First-principles data

At the PET-OMat-S (machine-learned potential) level, PdNiSi₄ (P4/mmm, #123) (remark: doubtful: the cell and its end members may not have kept one structure) shows an alloy formation enthalpy from the Fm3̄m parent compounds NiSi₂ and PdSi₂ of 12.89 meV atom⁻¹.
According to HSE06, Pd₃NiSi₈ (Pm3̄m, #221) (remark: doubtful: it includes the strain energy of another functional's geometry) has an alloy formation enthalpy from the Fm3̄m parent compounds NiSi₂ and PdSi₂ of 10.79 meV atom⁻¹.